Within DFT-HSE06, Rh substituting for Si (Rh_Si) in 4H-silicon carbide (4H polytype, charge -1, spin 1, on the hexagonal site of Si, about Cs symmetry, nucleus: Rh with 4 C at 2.01 to 2.08 Å, part of the defect and with the most spin) (remark: transition-metal guests' couplings missed their lab check; the ground state is unsure; the orbital term is left out, and may be large) is found to have an isotropic ¹⁰³Rh hyperfine coupling a of 20.5 MHz and an axial ¹⁰³Rh hyperfine coupling b (A∥ = a + 2b) of 9.65 MHz.
A surface Zr atom (bonded to 6 O, and to C of the adsorbate; 1.2 Å below the adsorbate-free surface's top heavy atom) beside intact adsorbed MgCp2 on hydroxylated m-ZrO₂(1̄11) slab with 4.5 bridge-bonded OH per nm² of surface (coverage = 0.75/nm2) was studied in r²SCAN+rVV10 (remark: partly dissociated, with a bond stretched by over 18%; a bond of the surface opens), where its shortest bond length Zr-O equals 2.05 Å, its longest bond length Zr-O equals 2.25 Å and its bond length Zr-C (to the adsorbate) equals 2.68 Å.
Within DFT-r2SCAN, Sn_Zn at an a-type edge threading dislocation in zinc oxide [No. 186] (Burgers vector 1/3⟨11-20⟩, line along [0001], glide plane (1-100), core structure: 8 ring, one defect per 10.4 Å of line) is found to have a distance from Sn to its nearest atom (in the bulk, charge +2) of 1.97 Å and a Löwdin charge of Sn (in the bulk, charge +2) of 1.56 e.
Within rev-vdW-DF2, the band of the Si-O stretch of OH bonded to Si (the higher in wavenumber of 2 such; one mode per cell) at the reacting site before the step Al-O-H* + Hf(NMe2)4 → Al-O-Hf(NMe2)3* + HNMe2 (earlier: AlMe3 monomer binds at O-H and loses Me as CH4, then H2O replaces the grafted group's Me with OH, releasing CH4 (twice)) on α-cristobalite SiO2(101) with 4.9 single silanols per nm² (1.6 nm² cell) is found to have a mean length of the stretching bonds of 1.624 Å.
Within DFT-HSE06, an Al vacancy near the interface of Si₃N₄ on the polar faces of Al₀.₂₅Ga₀.₇₅N (site 3.2 Å inside Al₀.₂₅Ga₀.₇₅N from interface 1, where the metal face (0001) of Al₀.₂₅Ga₀.₇₅N meets Si₃N₄, with 4 N nearest neighbours) (remark: one site in one model; the defect moves or rebonds away from this site) is found to have a net spin moment (charge state -1) of 2 μB, a shortest distance across the vacancy, N-N (charge state -1) of 3.50 Å and a largest Hirshfeld spin of one atom, on N (charge state -1) of 0.76 μB.
Within rev-vdW-DF2, the band of the antisymmetric deformation of CH3 bonded to Si (mixed with the antisymmetric deformation of CH3 bonded to N; umbrella of CH3 bonded to N; 7 modes per cell) at the reacting site after the step SiMe3(NMe2) → SiMe3* + NMe2* on Ru(0001) covered by a quarter monolayer of hcp-hollow O in a (2×2) structure (in-plane cell area of 1.0 nm²) (remark: not checked against measurements; the product may have lower forms) is found to have an infrared intensity (per cell, field normal to the surface) of 4.8 km/mol.
Carbon trapped by the titanium vacancy in CoTi [No. 221] (C next to 2 Co and 4 Ti, one Co atom moved from its own site to a site of Ti, including the vacancy's formation, C taken from diamond, removed Ti referred to the pure element) was studied in r²SCAN+rVV10 on rescaled r²SCAN geometries (remark: not checked against measurements; run without spin, though r2SCAN and PBEsol would make the crystal ferromagnetic; the whole cell distorts, so it may depend much on the cell's size; the whole cell distorts around the lone vacancy, so it may depend much on the cell's size; a site further from the vacancy may bind it more), where its solution energy (without zero-point energy) equals 0.14 eV.
Within ωB97M-V//r²SCAN+rVV10, the reaction Zr* + 4 F* + 2 iPrOH(g) → ZrF2(OiPr)2(g) + 2 HF(g) at the added Zr atom (originally bonded to 6 F) on β-ZrF₄(100) carrying one extra ZrF₄ formula unit (surface area of 1.54 nm² per cell) (remark: r2SCAN+rVV10 missed its lab check on which materials etch) is found to have an overall reaction energy per atom removed of 2.76 eV.
the gas-phase dissociative electron attachment e⁻ + MoCl3(NCMe)2 → MoCl2(NCMe)2⁻ (rearranged) + Cl (NCMe: acetonitrile) was studied in B2GP-PLYP-D3(BJ)//ωB97X-D3(BJ) (remark: not checked against measurements), where its thermochemical threshold energy at 0 K equals 1.41 eV.
gaseous V(C9H18N)4 (C9H18N has SMILES CC(C)(C)C(=[N-])C(C)(C)C) (from the crystal with space group Pnna, 4 formula units per primitive cell) was studied in rev-vdW-DF2, where its dipole moment equals 0.00 D and its mean V-N bond length equals 1.820 Å.
Within HSE06-D3(BJ)//r²SCAN+rVV10 with a CCSD(T) cluster correction, the etch step (*Ge)GeF3 + H(g) → *Ge• + GeHF3(g) (H• breaking the last Ge-Ge back bond) on Ge(111), with one H on each top Ge atom (1.25 nm² cell) (remark: this method missed its lab check on barriers; no saddle was found; semilocal DFT tends to lower or remove radicals' barriers) is found to have an overall barrier (largest rise from any state to a later one, desorption included) of 0.26 eV.
Within PBEsol on HSE06 geometries, a complex of Nb substituting for Hf and a H interstitial (Nb_Hf–Hᵢ) in monoclinic hafnia [No. 14] (charge +1, spin 1/2, about C1 symmetry, nucleus: Nb with 7 O at 2.05 to 2.20 Å and 1 H at 2.33 Å, part of the defect and with the most spin) (remark: transition-metal guests' couplings missed their lab check; much of the isotropic part may be the PAW potential's error; the PAW potential put a test molecule's isotropic part far off; the orbital term is left out, and may be large) is found to have an isotropic ⁹³Nb hyperfine coupling a of -148 MHz.